DFT-r2SCAN run on La17Sn6RuO36 in P1, (100) surface (remark: may be polar) finished: surface energy = 0.72 J/m²
DFT-r2SCAN run on Ti6O2N3 in C2/m finished: energy of formation = -2.10 eV per atom
DFT-r2SCAN run on Zr3CuN in No. 63 finished: shear modulus = 75 GPa, Young's modulus = 193 GPa
DFT-PBEsol run on CrB-type NdGa finished: energy of formation = -0.60 eV per atom
DFT-r2SCAN run on Zn15TcO16 in Cm, (010) surface finished: surface energy = 1.06 J/m²
DFT-r2SCAN run on Zr4InC3 in No. 194 finished: shear modulus = 115 GPa, Young's modulus = 279 GPa
learned potential, on a structure that it relaxed and DFT didn't run on YZr2N3(001) surface in No. 139 finished: adsorption energy of CO by a learned potential, on a structure that it relaxed and DFT didn't = -0.92 eV
DFT-r2SCAN run on CaHf4N6 in No. 12, neutral N vacancy (V_N) finished: change of the net moment by a vacancy = 0.00 μB
DFT-r2SCAN run on ScHf4NbSi4 in No. 6 finished: bulk modulus = 146 GPa
r²SCAN, against HSE06's band edges run on CdZnGe2P4 in I-4, Bi on Ge's site finished: defect's donor level, below the conduction-band bottom = 1.00 eV, defect's acceptor level, above the valence-band top = 1.38 eV, defect's deepest level, from the nearer band edge = 0.84 eV
DFT-r2SCAN run on HfCuGe in Pnma, (013) surface finished: work function = 4.25 eV
DFT-r2SCAN run on SrPd5(21-31) surface in No. 191 finished: surface energy = 1.42 J/m²